compound & space group & case & theory & calculated HOMO-LUMO gap [eV] \\
\hline
delafossite CuGaO2 & R-3m & Mo substituting for Ga, 25% Mo & DFT (PBEsol) & 0.110 \\